Computed values

1. VWCN (Pm): LDA (remark: doubtful: it includes the strain energy of another functional's geometry) formation enthalpy -0.79 eV per atom
2. Cs3Au2Cl (Immm): LDA formation enthalpy -0.79 eV per atom
3. Zr3C2 (R-3m): TM formation enthalpy -0.84 eV per atom
4. In2Ga4AsP3Sb2 (C2): GGA-PBEsol formation enthalpy -0.18 eV per atom
5. Sc2TiS4 (Cmmm): r2SCAN-L formation enthalpy -1.94 eV per atom
6. Li4CuNBrCl (Imm2): GGA-PBEsol formation enthalpy -1.03 eV per atom
7. Ta2Mn2Ir3Rh (Fmmm): PET-OMat-S (machine-learned potential) formation enthalpy -0.51 eV per atom
8. CuAlSTe (I212121): GGA-PBEsol formation enthalpy -0.50 eV per atom
9. RbSrH2F (P4/mmm): WC formation enthalpy -1.52 eV per atom
10. Co4AsP3SeS3 (R3): PET-OMat-S (machine-learned potential) formation enthalpy -0.48 eV per atom
11. YTiSi (P4/nmm): HSE formation enthalpy -0.74 eV per atom
12. Ga3Al2Bi3Sb2 (C2): r2SCAN+SOC (remark: doubtful: it includes the strain energy of another functional's geometry) formation enthalpy -0.08 eV per atom
13. TiSnTaS6 (P3m1): HSE06+D3(BJ) formation enthalpy -1.12 eV per atom
14. In3PSb2 (I-4m2): GGA-PBEsol formation enthalpy -0.08 eV per atom
15. K2PbI4 (C2/m): HSE formation enthalpy -1.30 eV per atom
16. V3CuN (Pm-3m): GGA-PBEsol formation enthalpy -0.54 eV per atom